At the optB88-vdW//r2SCAN+rVV10 level, trimethylgallium adsorbed on a full inhibitor layer of (dimethylamino)trimethylsilane (bound by SiMe3(NMe2) → SiC5H14N* + ½ H2; 2.0 per nm²), less one molecule per cell, on Mo (110), bare (1.54 nm² cell) (remark: not checked against measurements) shows an adsorption energy of the intact molecule, negative when bound of -1.68 eV. At the ωB97M-V/SMD//B3LYP-D4 level, the silicon nitride wet-etch step in which H2O cleaves the Si-N bond of the model cluster Si(NH₂)F₂-NHSiH₃ in aqueous solution (3 further explicit waters, in pure water, associative path) (remark: this method missed its lab check; probably overstates the barrier, as another protonated group would leave first; another path, with a much lower barrier, may be taken instead; ωB97M-V's Si-N barriers are far below those from measured etch rates) shows a gas-phase electronic energy component of the Gibbs free energy of activation at 25 °C of 36.4 kJ/mol, an implicit solvation term in ΔG‡ (25 °C) of 23.7 kJ/mol, a zero-point energy contribution to the Gibbs free energy of activation at 25 °C of -9.7 kJ/mol, a thermal enthalpy component of the free energy barrier at 25 °C of -6.7 kJ/mol and an entropic barrier −TΔS‡ at 25 °C of 16.6 kJ/mol. At the scalar-relativistic r2SCAN level, an isolated pair of neutral Ni and I atoms (lowest electronic state found, relative to the separate atoms) (remark: not checked against measurements) shows a pair interaction energy at an interatomic distance of 0.3 Å of 9101.4 eV, a pair interaction energy at an interatomic distance of 0.35 Å of 6117.6 eV, a pair interaction energy at an interatomic distance of 0.4 Å of 4293.0 eV, a pair interaction energy at an interatomic distance of 0.45 Å of 3061.3 eV, a pair interaction energy at an interatomic distance of 0.5 Å of 2179.3 eV and a pair interaction energy at an interatomic distance of 0.6 Å of 1174.7 eV. At the r2SCAN on r2SCAN+rVV10 geometries level, a Cl atom (bonded to Mo, and to Al of the surface; Cl-Mo 2.46 Å, Cl-surface Al 2.31 Å; one of 2 alike) of intact adsorbed MoOCl4 on bare NiAl(110) (coverage 1.08 per nm²) (remark: may be in another magnetic state; at best metastable, as a reacted form is lower) shows a Bader charge on Cl in the ground state of -0.70 e, a Q_Bader of Cl (final state, incl. core-hole charge) of -0.09 e, a number of electrons gained by the adsorbate on core-hole formation from Bader analysis, which overestimates the charge transfer of 0.61 and a spread of the Cl 2p3/2 initial-state shifts across like atoms (highest minus lowest) of 0.06 eV. At the HSE06 ΔSCF on r2SCAN+rVV10 geometries level, a surface O atom (bonded to H and Ti, and to Hf of the adsorbate; donating an H bond to O; 0.1 Å below the adsorbate-free surface's top heavy atom) beside the adsorbed product of the step O-H* + HfCl4 → O-HfCl3* + HCl on hydroxylated anatase TiO₂(001) at a terminal OH coverage of 4.7 nm⁻² (coverage 0.78 per nm²) (remark: its lab check passed, but had no case like this; the real surface's full reconstruction is left out; the product may have lower forms) shows an O 1s core-level binding energy (CLBE, from the surface's pre-adsorption vacuum level, aligned to one measured peak) of 537.15 eV and an O 1s chemical shift referenced to the substrate's own O 1s line of 1.39 eV. At the r2SCAN+rVV10 level, a top Al atom (originally bonded to 3 F and 3 O) carrying 1 acac (the surface has 1 F fewer) on fluorinated α-Al2O3(0001), with 10.2 F per nm² (in a rebuilt form of the surface, 1.37 nm² cell) (remark: the starting site has a lower form; the surface has many rebuilt forms, and lower ones may exist) shows a Bader partial charge on the aluminum atom of 2.61 e, a total net charge on the ligands (Bader) of -0.82 e, an outward relaxation of the Al atom of -0.04 angstrom, a minimum Al-surface bond length of 1.78 angstrom and a no. of Al-surface bonds left of 4. According to LAK on r2SCAN geometries, an O atom (bonded to 1 In, 2 Ga and 1 Zn at 1.90 to 2.19 Å) in amorphous phase of In-Ga-Zn-O with 2:2:1 cation stoichiometry (defect-free, quenched sample 2) (remark: such values missed their lab check; a learned potential made the glass) has a C_Q(¹⁷O) of -3.39 MHz. According to LAK on r2SCAN geometries, an O atom (bonded to 2 In and 2 Zn at 2.05 to 2.20 Å) in a-In-Zn-O (cation ratio In:Zn = 1:2) (defect-free, quenched sample 2) (remark: such values missed their lab check; a learned potential made the glass) has a C_Q(¹⁷O) of 2.74 MHz. At the r2SCAN on HSE06 geometries level, the point defect Na_Ga in β-gallium oxide in #12 (charge -1, spin 1/2, on the Ga site with 6 O at a mean 2.00 Å, about C1 symmetry, nucleus: O with 2 Ga at 1.77 to 1.78 Å and 1 Na at 2.11 Å, 3.18 Å from the atom with the most spin) (remark: the sign means little, as η is near 1) shows a CQ(¹⁷O) of -4.81 MHz. According to r2SCAN-D4//ωB97X-D3(BJ), the gas-phase dissociative ionization e⁻ + Rh(thd)(CO)2 → Rh(CO)2⁺ + thd + 2 e⁻ (thd: 2,2,6,6-tetramethyl-3,5-heptanedionato) (remark: not checked against measurements; a ground state's spin is unsure) has a reaction threshold energy from thermochemistry at 0 K of 12.33 eV. At the harmonic transition-state theory on rev-vdW-DF2 level, Ti(NH₃)Br₃* → TiBr₃* + NH₃* on N/Ti-terminated TiN(100) (remark: this method missed its lab check on barriers) shows a log10 kf(200 °C) in s⁻¹ of 5.2, a log10 kf(300 °C) in s⁻¹ of 6.5 and a log10 kf(400 °C) in s⁻¹ of 7.4. According to r2SCAN+rVV10, H₂S adsorbed on the bare (111) surface of Si in a (2×2) adatom plus rest-atom reconstruction (coverage 0.65 per nm², intact) (remark: at best metastable, as a reacted form is lower in r2SCAN+rVV10) has a net Bader charge of the adsorbate of 0.01 e and a change in vacuum level on adsorption of -0.04 eV. According to DFT (r2SCAN), the Σ9 (114)[1-10] symmetric tilt grain boundary in rock-salt MgO has a distance from the centre of the largest interstitial void to the nearest atomic nucleus of 2.54 angstrom. According to HSE06 ΔSCF, a Si atom (bonded to 4 Si at 2.35 to 2.57 Å; 2.1 Å from the defect's centre; 7.7 Å into the Si from the interface) at a Si vacancy (charge -2; 8.8 Å into the Si from the interface) in a stack of SiO₂-covered Si(001) (model #3) (remark: atoms' shifts narrowly missed their lab check; one small model of the interface; the carrier is trapped on other atoms nearby; the frozen core made Si's shifts 12% too large in test molecules) has a ΔBE(Si 2p) vs. the interior mean of defect-free Si of -0.90 eV. At the a collision-limit estimate on ωB97M(2)//PBE0-D3(BJ) level, the gas-phase reaction PtMe2(tmeda) → PtMe(tmeda) + Me (tmeda: tetramethylethylenediamine) (remark: not checked against measurements) shows an upper bound on log10(k∞/s⁻¹) at 200 °C of -16.3, an upper bound on log10(k∞/s⁻¹) at 300 °C of -10.1 and an upper bound on log10(k∞/s⁻¹) at 400 °C of -5.7. According to hybrid DFT (HSE06), a nearest-neighbor F_C–Fᵢ pair in 4H-silicon carbide (in its lowest form at each charge) (remark: not checked against measurements) has a (2+/+) thermodynamic transition level above the valence band edge of 2.18 eV, a rate of change with pressure of ET − EV for the (+2/+1) level of 5 meV/GPa and a ∂(E_CBM − ε(+2/+1))/∂P of -2 meV/GPa.